Computed values

amorphous Si0.86P0.14O2.07 by r2SCAN with HSE06's shift (remark: a learned potential made the glass) → calculated Tauc band gap 7.85 eV, refractive index (633 nm) 1.473
amorphous Al0.47Hf0.35Si0.18O1.765 by r2SCAN+rVV10 (remark: a learned potential made the glass) → mass density ρm 5.477 g/cm3, Young's modulus E 121 GPa, mean cationic coordination number ⟨CN⟩ 5.06, avg. bond length 1.912 Å, ΔE_form -3.33 eV atom⁻¹
amorphous Zn0.66Hf0.25W0.09O1.43 by r2SCAN with HSE06's shift (remark: a learned potential made the glass) → calculated Tauc band gap 3.77 eV, refractive index (633 nm) 2.039
amorphous Si0.74Y0.17Al0.09OxNy (N/(N+O) = 0.69) by r2SCAN (remark: a learned potential made the glass) → static dielectric constant 10.0
amorphous S21Sb6Se73 by r2SCAN with HSE06's shift (remark: a learned potential made the glass) → refractive index (1550 nm) 2.642
amorphous Si0.66B0.34O1.83 by r2SCAN+rVV10 (remark: a learned potential made the glass) → mass density ρm 2.078 g/cm3, Young's modulus E 47.6 GPa, mean cationic coordination number ⟨CN⟩ 3.65, avg. bond length 1.547 Å, ΔE_form -2.83 eV atom⁻¹
amorphous Sn0.54In0.27Si0.19O1.865 by r2SCAN with HSE06's shift (remark: a learned potential made the glass) → calculated Tauc band gap 2.61 eV, refractive index (633 nm) 1.981
amorphous Zr0.86Hf0.14OxNy (N/(N+O) = 0.22) by r2SCAN (remark: a learned potential made the glass) → static dielectric constant 29.7
amorphous Si0.84Ca0.16OxNy (N/(N+O) = 0.18) by r2SCAN with HSE06's shift (remark: a learned potential made the glass) → calculated Tauc band gap 5.80 eV, refractive index (633 nm) 1.607
amorphous Si0.36Mg0.25Y0.24La0.15O1.555 by r2SCAN (remark: a learned potential made the glass) → calculated band gap Eg including band-tail states 4.38 eV
amorphous Si0.64Zr0.17Ca0.1Al0.09OxNy (N/(N+O) = 0.28) by r2SCAN with HSE06's shift (remark: a learned potential made the glass) → calculated Tauc band gap 4.42 eV, refractive index (633 nm) 1.794
amorphous Hf55Al31Ti14 oxide by r2SCAN+rVV10 (remark: a learned potential made the glass) → mass density ρm 7.212 g/cm3, Young's modulus E 146 GPa, mean cationic coordination number ⟨CN⟩ 5.83, avg. bond length 2.016 Å, ΔE_form -3.52 eV atom⁻¹
amorphous Si0.53B0.27Ti0.2O1.865 by r2SCAN+rVV10 (remark: a learned potential made the glass) → mass density ρm 2.362 g/cm3, Young's modulus E 50.7 GPa, mean cationic coordination number ⟨CN⟩ 3.82, avg. bond length 1.611 Å, ΔE_form -2.91 eV atom⁻¹
amorphous Ta0.91Zn0.09O2.365 by r2SCAN (remark: a learned potential made the glass) → static dielectric constant 20.0
amorphous Sn80Mg20 oxide by r2SCAN (remark: a learned potential made the glass) → static dielectric constant 13.9
amorphous Si0.57Y0.3B0.13O1.785 by r2SCAN with HSE06's shift (remark: a learned potential made the glass) → calculated Tauc band gap 6.64 eV, refractive index (633 nm) 1.655